Calculated properties

## Nb3N4 (C2/m)
DFT-r2SCAN results
formation energy from the elements: -1.20 eV atom⁻¹